bare In0.5Ga0.5As(110), F atom (in F3S, which has no bond to the surface; bonded to S; F-S 1.58 Å) of reacted SF6 (split into F3S (with no bond to the surface), F (on In), F (on As) and F (on Ga)), coverage 0.69 per nm²
functional: r²SCAN+rVV10
remark: the alloy is an ordered stand-in; other products may be lower
vertical offset Δz from the highest non-H atom of the pre-adsorption surface: 3.3 Å